Computed values

At the DFT-LDA level, Ca3InO (Pm-3m) shows a formation energy of -1.64 eV/atom.